compound & space group & theory & result \\
\hline
Am$_{6}$Mg$_{7}$H$_{26}$ & C2/m, No. 12 & r2SCAN & energy above hull (E$_{hull}$) 19 meV atom⁻¹; atomisation energy per atom 2.62 eV atom⁻¹; ρ 6.35 g/cm^3; DFT+SOC formation energy -0.384 eV atom⁻¹ \\
Ca$_{2}$Pt$_{4}$Ge$_{3}$As & P$\bar{4}$m2, No. 115 & r2SCAN & bandwidth of hyperbolic dispersion 0.00 eV; mean imaginary dielectric constant ε₂ due to interband transitions at wavelengths of 800 to 2500 nm 38 \\